## Co3Ni4 [I4/mmm], +0.8% uniaxial strain along [001]
r2SCAN results
DOS near EF (about ±0.2 eV): 0.902 states/eV per atom
spin polarisation of the electronic states near the Fermi level: -71.96 %
largest atomic spin magnetic moment: 1.917 μ_B

## ScHfNi4Al2 intermetallic [P-6m2, #187]
HSE06 results
DOS near EF (about ±0.2 eV): 0.558 states/eV per atom
shear modulus (VRH average): 50.08 GPa
VRH-averaged elastic modulus E: 134.5 GPa
C11: 227.2 GPa
C12: 112.5 GPa
C13: 103.1 GPa

## HfZr2Rh3 intermetallic [Immm, #71]
LDA results
DOS near EF (about ±0.2 eV): 0.471 states/eV per atom

## Fe7Sn intermetallic [I4/mmm, #139]
r2SCAN results
DOS near EF (about ±0.2 eV): 0.517 states/eV per atom
spin polarisation of the electronic states near the Fermi level: -34.59 %
largest atomic spin magnetic moment: 2.721 μ_B

## LiErNiSn intermetallic [F-43m, #216]
PBEsol+SOC results
DOS near EF (about ±0.2 eV): 1.844 states/eV per atom
largest atomic spin magnetic moment: 2.467 μ_B
largest absolute orbital contribution to an atom's magnetic moment: 3.174 μ_B

## PdSn4 [Ccce]
LDA results
remark: doubtful
DOS near EF (about ±0.2 eV): 0.422 states/eV per atom

## MnS2 [P63mc], -3.6% biaxial strain in the (0001) plane, other dimensions held
optB88-vdW results
DOS near EF (about ±0.2 eV): 0.534 states/eV per atom
spin polarisation of the electronic states near the Fermi level: -10.86 %
largest atomic spin magnetic moment: 2.573 μ_B
experiment: unstrained MnS2 (Pa-3): ordered moment = 5 μB (for Mn, 4.2 K)

## TaW2S4Se2 [P3m1, #156], (0001) plane strained biaxially by +0.75%
LDA results
DOS near EF (about ±0.2 eV): 0.293 states/eV per atom